crystal; symmetry; case; functional; remark; result
monoclinic BaCa4Te5; C2/m; -4.5% (001) biaxial strain; PBEsol; -; "strain energy 34.89 meV per atom; mean in-plane stress (negative in compression) -3.946 GPa"
tetragonal YTiAl; P4/nmm; -; HSE06; -; lowest zone-centre optic mode frequency (negative when imaginary) 114.4 1/cm
β-nickel monoaluminide; -; shear strain of +4.5% between the [001] and [110] directions; HSEsol; without LO-TO splitting; highest optical phonon frequency at Γ 332 1/cm
Ga4AlP4As; Imm2; +1.6% biaxial strain in the (010) plane; BEEF-vdW; -; cell volume per atom 22.1 Å³ per atom
tetragonal Zr2Ti2GeSi; P4mm; -; MACE-MPA-0 (machine-learned potential); without LO-TO splitting; highest optical phonon frequency at Γ 305 1/cm
trigonal Ba2SnTe3; P-3m1; -; r²SCAN; -; lowest zone-centre optic mode frequency (negative when imaginary) 22.71 1/cm
YGa4BN6; P3m1; -; DD-PBE0; -; calculated min. direct gap 2.898 eV
tetragonal Sr2PdZnN; P4/mmm; -; PBEsol; -; compression modulus 61 GPa
Cu3Si; P63/mmc; -; HSE12s; -; cell volume per atom 12.1 Å³ per atom
Al2NP; Pmn21; at 6 GPa; PBEsol; doubtful: the gap is so narrow that the bands may be crossed or inverted; calculated band gap 0.06 eV
cubic Ag3VSe4; P-43m; -; optB88-vdW; -; cell volume per atom 28.8 Å³ per atom
orthorhombic MoCu5; Cmmm; -; r²SCAN; -; DOS within ~0.2 eV of EF 0.498 states/eV per atom
cubic Pt3Rh; Pm-3m; at 2 GPa; PBEsol; -; DOS within ~0.2 eV of EF 1.776 states/eV per atom
rhombohedral ZrNb3C3; R3m; at 1.5 GPa; PBEsol; -; lowest zone-centre optic mode frequency (negative when imaginary) 73.69 1/cm
trigonal Li5Ga4; P-3m1; -; HSE06; -; DOS within ~0.2 eV of EF 0.116 states/eV per atom
Ta2CuRuNi2Ga2; C222; -; PBEsol; -; compression modulus 211 GPa